Computed values

reaction Co(iPr-amd)2* → Co(iPr-amd)* + iPr-amd* on Si-terminated CoSi2(111), iPr-amd: N,N'-diisopropylacetamidinate by harmonic transition-state theory on RPBE//rev-vdW-DF2 (remark: may be bound too weakly, as this method favours another spin; the barrier may be far too high, as the path may not begin at the reactant's lowest pose; DFT didn't follow the whole path) -> log₁₀(k_−1/s⁻¹), reverse step, per site with θ = 1 for each reacting adsorbate, T = 300 °C -17.4, log10 of the reaction probability per incident gas molecule at 300 °C -22.0
OH-terminated amorphous SiO2 (4.1 OH nm⁻²), reaction O-H* + Mo(NMe2)4 → O-Mo(NMe2)3* + HNMe2 (Mo(NMe2)4 = tetrakis(dimethylamido)molybdenum) at a full inhibitor layer of acetic acid (bound by AcOH + OH* → C2H3O2* + H2O; 3.4 per nm²), simulation cell cross-section 1.45 nm² by HSE06-D3(BJ)//r2SCAN+rVV10 (remark: not checked against measurements; one patch of a glass that a learned potential made; the slab has a lower form) -> final-state energy with products adsorbed, relative to reactants at infinite separation -0.06 eV, reaction energy including product desorption, relative to the separated reactants 0.06 eV
second transition state in the aqueous cleavage of the Si-O bond of Si(OSi(OH)3)2F-OSi(OH)3 (a cluster model of SiO2) by HF, 3 further explicit waters, etchant at 1 mol/L, associative path; at this point: H transfer by ωB97M-V/SMD//B3LYP-D4 -> Wiberg bond index of the Si–O bond to the leaving group 0.40, intrinsic atomic orbital partial charge on the central silicon atom 1.99 e, IAO partial charge of the leaving oxygen atom -0.92 e
a-InGaZnO (In:Ga:Zn = 1:4:1), O atom (bonded to 1 In and 2 Ga; 3.33 Å from the defect) at an O vacancy (charge 0; the missing O was bonded to 1 In and 2 Ga; nearest metals Ga at 1.6 Å, Ga at 1.7 Å, In at 2.0 Å, Ga at 3.0 Å and Ga at 3.3 Å) by r2SCAN (remark: not checked against measurements; a learned potential made the glass; with the core hole its sign may differ) -> O 1s XPS binding energy shift (initial-state approximation) referenced to the mean of all O sites in the defect-free film -0.01 eV, O 1s binding energy shift in the initial-state approximation, relative to the same atom without the defect 0.00 eV